Computed values

Compound & System & Method & Remark & Result \\
\hline
Se_N substitutional at an N dangling-bond site with two Si and one Ga neighbour, near a Si$_3$N$_4$/polar-face Al$_{0.25}$Ga$_{0.75}$N interface & 1.3 Å into the amorphous Si3N4 from interface 1, the metal face, (0001), of Al0.25Ga0.75N against Si3N4 & HISS & one site in one model; the defect moves or rebonds away from this site; the same calculation in HSE06 missed its lab check & energy of the +2/0 transition level relative to the valence-band edge of Al$_{0.25}$Ga$_{0.75}$N 1.66 eV \\
near-interface Ga vacancy, SiO$_2$ on the polar faces of Al$_{0.25}$Ga$_{0.75}$N & 5.8 Å into the Al0.25Ga0.75N from interface 1, the metal face, (0001), of Al0.25Ga0.75N against SiO2, at a site bonded to 4 N & HISS & one site in one model; a metastable level in HSE06; the defect moves or rebonds away from this site; an unsure charge correction; a broken-symmetry spin state; the same calculation in HSE06 missed its lab check & energy of the +3/0 transition level relative to the valence-band edge of Al$_{0.25}$Ga$_{0.75}$N 1.09 eV \\
nitrogen vacancy (V_N) in the vicinity of the Al$_2$O$_3$/Al$_{0.25}$Ga$_{0.75}$N(0001) interface & 1.5 Å into the Al0.25Ga0.75N from interface 1, the Ga face, (0001), of Al0.25Ga0.75N against Al2O3 & HISS & one site in one model; a metastable level in HSE06; the defect moves or rebonds away from this site; the same calculation in HSE06 missed its lab check & energy of the +2/+1 transition level relative to the valence-band edge of Al$_{0.25}$Ga$_{0.75}$N 2.05 eV \\